Computed values

Formula  Symmetry  Method  Mean density of states in a window of roughly ±0.4 eV centred on EF [states/eV per atom]
orthorhombic RhLaMgSi2  F222  HSE03  0.378